DFT results

PET-OMAD-S (machine-learned potential) gives orthorhombic platinum silicide ((001) biaxial strain, ε = +1%) an E_strained − E_unstrained of 2.521 meV/atom and an average in-plane stress (tensile positive) of 2.673 GPa.